According to HSE03, In3AlN4 (space group R3m) has a computed VBM–CBM gap of 0.80 eV.

According to MACE-MPA-0 (machine-learned potential), orthorhombic TaNbMo2P4 (space group Amm2) has a Voigt–Reuss–Hill shear modulus of 128.5 GPa, an E_Hill of 322.6 GPa, a VRH Poisson's ratio of 0.255, a longitudinal sound velocity vl (polycrystalline) of 6.881 km s⁻¹, a speed of sound (shear waves, polycrystal) of 3.944 km s⁻¹ and an elastic-constant Debye temperature TD of 531.1 K.

At the PBE level, monoclinic PbSi2Ge3 (space group Cm) (remark: doubtful: it includes the strain energy of another functional's geometry) shows an E_f of 0.20 eV atom⁻¹.

At the PBE+U level, HfSnGeSiO8 (space group Pmmm) shows a computed VBM–CBM gap of 1.28 eV.

At the SevenNet-l3i5 (machine-learned potential) level, tetragonal TiAlAs2 (space group P-4m2) shows an elastic modulus C44 of 15.39 GPa, a VRH Poisson's ratio of 0.411, a longitudinal sound velocity vl (polycrystalline) of 4.736 km s⁻¹, a speed of sound (shear waves, polycrystal) of 1.843 km s⁻¹ and an elastic-constant Debye temperature TD of 214.7 K.

According to r2SCAN+rVV10, V5B2Si T2 phase (+2.4% [100] uniaxial strain, lateral dimensions fixed) has an electronic density of states near the Fermi level (within about 0.4 eV) of 0.445 states/eV per atom.

At the PET-MAD-S 1.6 (machine-learned potential) level, rhombohedral Pt3IrAl4 (space group R3) shows a volume of 14.4 Å³/atom.

According to rev-vdW-DF2, orthorhombic Sn2Cd2SeTe3 (space group Pmm2) (under uniaxial strain of -1.2% in the [001] direction) has a maximum first-shell bond length around tin of 3.176 Å and an average lateral strain of 0.340 %.

At the PBEsol level, tetragonal BaNiS2 (space group P4/nmm) (under uniaxial strain of +2% in the [110] direction) shows a strain-induced change in total energy of 3.424 meV per atom and a stress along the uniaxial loading direction (positive for tension) of 2.725 GPa.

According to r2SCAN+rVV10, hexagonal GaBN2 (space group P-6m2) has an a of 2.930 Å, a unit cell dimension c of 6.400 Å, a mass density of 3.789 g/cm³ and an average nearest-neighbor distance of 1.691 Å.

According to PBEsol, monoclinic Zn2SiGeAs4 (space group Pc) has a computed minimum direct band gap of 0.635 eV.

According to PBEsol, rhombohedral PbSnP2 (space group R3m) has a me* of 0.37 m_0.

At the rigid-ion Morse (force field) level, rhombohedral CrFeO3 (space group R32) (remark: without LO-TO splitting) shows a highest Γ-point phonon frequency of 851 cm^-1.

At the PBE level, Al2Cu (space group P4/mmm) (remark: without LO-TO splitting) shows a highest Γ-point phonon frequency of 339 cm^-1.

At the MACE-MPA-0+D3(BJ) (machine-learned potential) level, trigonal HfSSe (space group P3m1) (-0.5% biaxial strain parallel to (0001)) shows a lowest optical phonon frequency at Γ (imaginary shown as negative) of 128.9 cm^-1.

At the r2SCAN level, hexagonal ZnIn2SnO6 (space group P-6m2) (P = 15 GPa) shows a volume of 11.8 Å³/atom.

At the HSE06@PBE level, SiGeO4 (space group I41md) (+2% uniaxial strain along [001]) shows a computed minimum direct band gap of 4.778 eV.

According to PBEsol, CaF2-type CoSi2 has an electronic density of states near the Fermi level (within about 0.2 eV) of 0.338 states/eV per atom, a Fermi velocity averaged over the Fermi surface of 7.564 10⁵ m/s, a directionally averaged bare plasma frequency of 6.468 eV and an orientationally averaged ρλ figure of merit of 9.204 10⁻¹⁶ Ω m². Experiment gives it a plasma energy of 5.8 eV (optical).

According to PBEsol, orthorhombic MoFeB2 (space group Pmc21) (-1% biaxial strain parallel to (100)) has a maximum first-shell bond length around molybdenum of 2.308 Å and an out-of-plane strain ε⊥ for the (100) orientation of 0.776 %.

According to r2SCAN, rhombohedral Mg4GaSb (space group R-3m) (remark: doubtful) has an electronic density of states near the Fermi level (within about 0.2 eV) of 0.140 states/eV per atom.

According to revTPSS, tetragonal TiW4Ru5 (space group P4/mmm) (+2.4% biaxial strain parallel to (001)) (remark: doubtful) has a strain-induced change in total energy of 21.33 meV per atom.

At the SevenNet-l3i5 (machine-learned potential) level, orthorhombic Hf2ZrNbO8 (space group Pmm2) (-1.5% biaxial strain parallel to (001)) shows a volume of 11.2 Å³/atom.

According to PET-OMat-S (machine-learned potential), monoclinic Pd2GeSi (space group P21) has a Voigt–Reuss–Hill shear modulus of 21.81 GPa, an E_Hill of 61.26 GPa, a VRH Poisson's ratio of 0.404, a longitudinal sound velocity vl (polycrystalline) of 4.025 km s⁻¹, a speed of sound (shear waves, polycrystal) of 1.612 km s⁻¹ and an elastic-constant Debye temperature TD of 218.0 K.

At the LDA level, V2CN (space group P4/mmm) shows an E_f of -0.99 eV atom⁻¹.